According to r²SCAN+D3(BJ), P_S in a sheet of In6TeSe3S2 (1 out of 6) (remark: doubtful) has an electron affinity of 5.66 eV.

According to r²SCAN+rVV10, AlBN2(11-20) (#156) (d_slab = 5.7 Å) has an electron affinity of 2.55 eV.

According to HSE06@PBE, a 2D sheet of alpha-platinum dioxide (#164) (1 ML) has an electron affinity of 4.83 eV.

At the PBE level, NiCuAl(110) (#216) (d_slab = 9.9 Å) shows a surface energy of 1.22 J/m².